Task: estimate the rev-vdW-DF2 result for CH$_2$N* → CH$_2$* + N* on Ni/Si-terminated NiSi(111) (remark: not checked against measurements).
Answer: ΔE$_r$ (each adsorbed species calculated separately) -0.09 eV

Task: estimate the optB88-vdW//rev-vdW-DF2 result for the reaction CH3NH2* → CH3NH* + H* on Si-terminated C54-TiSi2(111) (remark: not checked against measurements).
Answer: ΔE$_r$ (each adsorbed species calculated separately) -0.35 eV

Task: estimate the rev-vdW-DF2 result for cyclo[CH$_2$CH$_2$CH$_2$CH$_2$CHCH]* → cyclo[CH$_2$CH$_2$CH$_2$CHCHCH]* + H* on Ir(111) (remark: not checked against measurements).
Answer: ΔE$_r$ (each adsorbed species calculated separately) -0.57 eV

Task: estimate the HSE06-D3(BJ)//r2SCAN+rVV10 result for the reaction O-H* + MoCp2H2 → O-MoH(C5H5)2* + H2 (MoCp2H2 = bis(cyclopentadienyl)dihydridomolybdenum) on OH- and NH-terminated β-Si$_3$N$_4$(0001) (6.0 OH/nm², 6.0 NH/nm²) (slab cell with a surface area of 1.50 nm²) (remark: not checked against measurements; the slab has a lower form).
Answer: ΔE$_{rxn}$ (separated reactants → adsorbed products) -0.51 eV, reaction energy to the fully separated products, referenced to the separated reactants -0.42 eV and reaction energy for desorption of the gaseous product 0.09 eV

Q: What does r2SCAN+rVV10//rev-vdW-DF2 give for the reaction PF2O* → PFO* + F* on Mo(110) (remark: not checked against measurements)?
A: The ΔE$_r$ (each adsorbed species calculated separately) is -0.71 eV.

Task: estimate the HSE06-D3(BJ)//r2SCAN+rVV10 result for the reaction [C2H3O2]* + Mo(C6H6)2 → [C2H3O2]Mo(C6H6)* + C6H6 at a full inhibitor layer of acetic acid (bound by AcOH + OH* → C2H3O2* + H2O; 3.4 per nm²) on amorphous SiO$_2$ with 4.1 OH per 100 Å² of surface (slab cell with a surface area of 1.45 nm²) (remark: not checked against measurements; a structure isn't fully relaxed; one patch of a glass that a learned potential made; the slab has a lower form).
Answer: reaction energy to the fully separated products, referenced to the separated reactants 1.57 eV

Task: estimate the rev-vdW-DF2 result for the reaction cyclo[C(CHC)CH(O)CHCCCH]* → cyclo[C(CH)CH(O)CHCCCH]* + C* on Ru(10-11) (remark: not checked against measurements).
Answer: ΔE$_r$ (each adsorbed species calculated separately) -0.36 eV

Q: What does PBE0-D3(BJ) on r2SCAN+rVV10 geometries give for the reaction Si-O + H2O → Si-OH + H-O of one molecule with one Si-O bond in Si$_{42}$C$_{10}$O$_{64}$ model of amorphous silicon oxycarbide containing 9 at.% carbon and no hydrogen (for one representative 1.61 Å Si–O bond, attacked Si coordinated by 4 O, leaving O by 2 Si, Si–O–Si angle 129°) (remark: the same calculation in r2SCAN+rVV10 missed its lab check on reaction energies; the glass is a bond-switching model; the attacked bond doesn't fully break)?
A: The E(product) − E(empty glass) − E(free molecule) is 0.40 eV.

Q: What does RPBE//rev-vdW-DF2 give for the Al(CH$_3$)$_2$* + TiCl$_4$* → Al(CH$_3$)$_2$Cl* + TiCl$_3$* step on the (110) surface of Al$_3$Ti with Al termination (remark: this method puts whole depositions too far uphill; an adsorbate has partly split)?
A: The ΔE$_r$ (each adsorbed species calculated separately) is 0.39 eV.

Task: estimate the optB88-vdW//rev-vdW-DF2 result for SiH$_2$SiH$_2$* dissociation to 2 SiH$_2$* on the Si termination of TaSi$_2$(10-12) (remark: not checked against measurements; an adsorbate has partly split).
Answer: ΔE$_r$ (each adsorbed species calculated separately) -0.05 eV

Q: What does r2SCAN+rVV10//rev-vdW-DF2 give for the dissociation step *Ir(C$_2$H$_4$)$_2$ → *Ir(C$_2$H$_4$) + *C$_2$H$_4$ on the (110) facet of IrAl terminated by both Al and Ir (remark: this method puts whole depositions too far uphill)?
A: The ΔE$_r$ (each adsorbed species calculated separately) is -0.16 eV.

Task: estimate the rev-vdW-DF2//r2SCAN+rVV10 result for the reaction O-H* + (O)2HfCl2* → (O)3HfCl* + HCl (later ligand exchange; following O-H* + HfCl4 → O-HfCl3* + HCl and then O-H* + O-HfCl3* → (O)2HfCl2* + HCl; the grafted Hf is bonded to two O and two OH of the surface) on (0001)-oriented α-Al$_2$O$_3$ with a hydroxylated surface, 15.3 bridge-bonded OH per nm² (lateral cell area of 1.37 nm²) (remark: not checked against measurements).
Answer: reaction energy to the separated products 1.14 eV, ΔE$_r$ at the best site identified, products at infinite separation 1.08 eV, pre-desorption reaction energy (to adsorbed products) 0.87 eV and energy cost of desorbing the gaseous product from the surface 0.28 eV

Task: estimate the rev-vdW-DF2//r2SCAN+rVV10 result for the reaction CH3* + H* → CH4(g) (recombinative desorption) at two neighbouring top atoms (Si-CH3 and Si-H) on Si(111) with all other surface sites terminated by H (lateral cell size 1.15 nm²) (remark: not checked against measurements; a state with two lone dangling bonds may have a lower, spin-polarized form).
Answer: reaction energy to the separated products 2.14 eV, reaction energy (to the adsorbed products, before desorption) 2.03 eV and ΔE for desorption of the volatile product 0.11 eV

Q: What does HSE06-D3(BJ)//r2SCAN+rVV10 with a ωB97M-V cluster correction give for the reaction Cl* + H* → HCl(g) (recombinative desorption) at neighbouring atoms of two dimers in one row (Ge-Cl and Ge-H) on otherwise H-covered Si(001)-2×1, with its top two layers of Ge (lateral cell area of 2.36 nm²) (remark: not checked against measurements)?
A: The reaction energy to the separated products is 2.51 eV, the pre-desorption reaction energy (to adsorbed products) is 2.10 eV and the energy cost of desorbing the gaseous product from the surface is 0.41 eV.

Q: What does RPBE//r2SCAN+rVV10 give for the reaction HfCl4 → HfCl3* + Cl* on clean cobalt (0001) surface (slab cell with a surface area of 0.84 nm²) (remark: not checked against measurements)?
A: The ΔE$_{rxn}$ (separated reactants → adsorbed products) is -0.14 eV.

Task: estimate the r2SCAN+rVV10 result for the reaction Mo(NtBu)2(NMe2)2 → Mo(NtBu)2(NMe2)* + NMe2* (Mo(NtBu)2(NMe2)2 = bis(tert-butylimido)bis(dimethylamido)molybdenum) at a full inhibitor layer of (dimethylamino)trimethylsilane (bound by SiMe3(NMe2) → SiC5H14N* + ½ H2; 2.0 per nm²) on clean tungsten (110) surface (slab cell with a surface area of 1.48 nm²) (remark: not checked against measurements; a product has no bond to the surface, and might desorb; the inhibitors move aside, over an unknown barrier).
Answer: ΔE$_{rxn}$ (separated reactants → adsorbed products) 0.18 eV